BaFe2SbAs [I4mm] by HSE06 (remark: doubtful: a missing or small moment may come from starting with too little spin, or none) → c33 62.39 GPa, c44 45.93 GPa